First-principles data

compound & system & theory & remark & result \\
\hline
wurtzite Al0.75Sc0.25N with Ga on 16.7% of the cation sites & (0001) film at +1% biaxial strain, one quasi-random Al28Sc12Ga8N48 cell & r²SCAN+rVV10 & not checked against measurements & lattice constant a 3.260 Å; unit-cell dimension along the c axis 5.002 Å \\
a-In–Ga–Zn–O with cation ratio In:Ga:Zn = 4:1:1 & O atom (of a hydroxyl; neighbours In at 2.12 Å (which has 6 O), In at 2.12 Å (5 O), In at 2.38 Å (6 O); H at 0.978 Å; 0.98 Å from the defect) at interstitial H (charge +1; as a hydroxyl; nearest metals In at 2.3 Å, In at 2.6 Å, Zn at 2.6 Å, In at 2.6 Å and In at 2.8 Å) & HSE06 on r²SCAN geometries & such values missed their lab check; a learned potential made the glass & ¹⁷O quadrupolar coupling constant C_Q -4.85 MHz; EFG asymmetry parameter η 0.50 \\